r²SCAN gives the recoil ejection of O from the surface of initially bare cubic TaN(100), then modified (added O: 10.4 per nm²) (T = 0 K, cell area A = 0.77 nm², outward recoil ⊥ surface, outermost O bound to 2 substrate Ta atoms) a mean O–Ta anchoring bond length, pre-kick of 1.96 angstrom, an initial Bader charge of the O recoil atom of -1.13 e and an avg. Bader charge (bonded Ta neighbors, pre-kick) of 2.58 e.